DFT results

HfPd2Au in P4/mmm, neutral hafnium-on-gold antisite, 32-atom host supercell by r²SCAN → mean outward shift of the defect site's first shell of neighbours 0.011 Å, largest shift of a host atom 0.147 Å
Ba2Ca2Sn2AsP3 in Cm by HSE06 → mean distance from As to its 3 nearest neighbours 2.861 Å, mean distance from P to its 3 nearest neighbours 2.753 Å
(110) V2AuS4 surface in Imm2, 6.1-Å-thick slab by rMS-RPBEl (remark: doubtful: it includes the strain energy of another functional's geometry) → surface energy 0.79 J/m²
Sn3GeS4Se4 in Pm by PET-OMat-S+D3(BJ) (machine-learned potential) → energy of formation -0.39 eV per atom
ScFe2GeC in Cmcm by GGA-PBEsol (remark: doubtful: it relaxed to a cell whose proportions differ from the given one's by over 8%) → net moment 0.12 μB per atom
(010) VMo2 surface in Cmcm, 6.5-Å-thick slab by LDA → computed band gap 0.00 eV
Mg2Sc3Ag in P4/mmm by OFR2 → volume 21.5 Å³ per atom
NiAs-type MgTe, silicon-on-tellurium substitution, substitution level 1/24 by LDA → net spin moment of the cell 1.987 μB, largest spin moment on one atom 0.321 μB
(10-10) La4AuAg2Ga surface in R-3m, 4.6-Å-thick slab by r²SCAN → mean distance to the nearest neighbour 3.037 Å, distance between the film's outermost nuclei 3.429 Å, shortest distance between two atoms 2.891 Å
IrAl6Si2 in P31m, silver-on-iridium substitution, substitution level 1/6 by HSE06 (remark: doubtful) → density of states within about 0.4 eV of the Fermi level 0.225 states/eV per atom
(110) rock salt PbPo surface, 13.9-Å-thick slab by r2SCAN+rVV10 → electron affinity 4.09 eV
Hf3Ag in Pm-3n by r²SCAN → volume 20.5 Å³ per atom
Pb2AsI in R3m, neutral Pb vacancy (6-fold site), 28-atom cell, from the pure elements by GGA-PBEsol → defect formation energy 1.27 eV
(101) Ru4FeGa5 surface in P4/mmm, 11.7-Å-thick slab by N12 → net moment 0.13 μB per atom
(001) TaNb2W8 surface in C2/m, 20.6-Å-thick slab by N12 → work function 3.53 eV
(010) In2ZrF6 surface in C2/m, 7.7-Å-thick slab by r²SCAN → surface energy 0.14 J/m²
(11-20) Mn2Fe2Co surface in R3m, 7.3-Å-thick slab by GGA-PBEsol (remark: doubtful) → work function 4.25 eV
W2SeTe3 in P-6m2, neutral selenium-on-tungsten antisite (site 3 of 3), 48-atom simulation cell, with respect to the elemental phases by TM (remark: doubtful: it includes the strain energy of another functional's geometry) → defect formation energy 2.35 eV
MoIrSi in Pnma, neutral vacancy on the iridium sublattice, 24-atom host supercell by HSE06 → density of states within about 0.4 eV of the Fermi level 0.470 states/eV per atom
(110) CoCu3Al4 surface in P4/mmm, 10.3-Å-thick slab by GGA-PBEsol → density of states within about 0.2 eV of the Fermi level 0.368 states/eV per atom, spin polarisation near the Fermi level -2.61 %, largest spin moment on one atom 0.074 μB
MgY2In9 in P4/mmm, neutral yttrium-on-indium antisite (site 1 of 4), 24-atom host supercell by HSE06 → density of states within about 0.4 eV of the Fermi level 0.422 states/eV per atom
Sr4Au2N in I4/mmm, neutral gold-on-strontium antisite (14-fold site), 35-atom host supercell by HSE06 → density of states within about 0.4 eV of the Fermi level 0.393 states/eV per atom
Mo3VS4Te4 in Imm2 by rVV10 → density of states within about 0.4 eV of the Fermi level 0.449 states/eV per atom
VWIrRh5 in Amm2 by WC (remark: doubtful: it includes the strain energy of another functional's geometry) → energy of mixing from W2IrRh5 and V2IrRh5 in the Amm2 structure -3.404 meV/atom
(11-20) CaHgBr2 surface in R-3m, 6.2-Å-thick slab by HISS → electron affinity 1.97 eV
KSnFBr2 in P21/m by rVV10 → mean electron mass 0.52 electron masses
artroeite (H2PbAlO2F3), neutral interstitial fluorine, 36-atom simulation cell, with respect to the elemental phases by GGA-PBEsol → defect formation energy 0.03 eV
CuPtSb in F-43m by vdW-DF-C09 → density of states within about 0.4 eV of the Fermi level 0.489 states/eV per atom
In4TeS in C2/m by BLYP → density of states within about 0.4 eV of the Fermi level 0.224 states/eV per atom
Zr3InN2 in P63/mmc, neutral vacancy on the zirconium sublattice (3-fold site), 36-atom simulation cell, with respect to the elemental phases by HSE06 (remark: doubtful: it includes the strain energy of another functional's geometry) → defect formation energy 2.61 eV
(101) Hf5Ru4Ni surface in P4/mmm, 12.5-Å-thick slab by MACE-MPA-0 (machine-learned potential) (remark: doubtful: the cells may differ in a second way, such as a distortion that only some of them made, so their differences needn't come from the stated change) → surface energy 2.48 J/m²
PbCo2F6 in P-31m, neutral interstitial lead, 27-atom host supercell by HSE06 (remark: doubtful: the result may owe much to the strain of another method's geometry) → computed widest gap near the Fermi level 2.458 eV, computed gap between filled and empty levels 1.570 eV